Computed values

Q: What does PET-MAD corrected by r²SCAN+rVV10 give for orthorhombic KMgCl3?
A: The latent heat of melting per unit mass is 280 kJ/kg.